Simulation summary

When a free pair of neutral krypton and gold atoms (lowest electronic state found, positive if the Au end is positive) is calculated with scalar-relativistic r2SCAN, the dipole moment (2.4 Å apart) is -2.37 D, the dipole moment (2.6 Å apart) is -1.93 D, the dipole moment (2.8 Å apart) is -1.48 D and the dipole moment (3 Å apart) is -1.07 D.

When a free pair of neutral oxygen and sulfur atoms (lowest electronic state found, positive if the S end is positive) is calculated with scalar-relativistic r2SCAN, the dipole moment (0.8 Å apart) is -1.58 D, the dipole moment (0.9 Å apart) is -1.23 D, the dipole moment (1 Å apart) is -0.71 D, the dipole moment (1.1 Å apart) is -0.15 D, the dipole moment (1.2 Å apart) is 0.39 D and the dipole moment (1.3 Å apart) is 0.84 D.

When gaseous Ni(CO)3(PH3) is calculated with PBE0-D3(BJ), the dipole moment is 2.86 D, the HOMO energy is -7.00 eV, the theoretical HOMO-LUMO gap is 5.89 eV, the zero-point energy is 135.5 kJ/mol, the standard entropy at 298 K is 424 J/(mol K) and the harmonic wavenumber of the strongest infrared band is 2118 cm-1.

We ran PBE0-D3(BJ) on gaseous Pd(thd)2 (thd: 2,2,6,6-tetramethyl-3,5-heptanedionato) and found that its dipole moment is 0.00 D, its HOMO energy is -6.15 eV, its theoretical HOMO-LUMO gap is 5.00 eV, its zero-point energy is 1488.0 kJ/mol, its standard entropy at 298 K is 801 J/(mol K) and its harmonic wavenumber of the strongest infrared band is 1622 cm-1.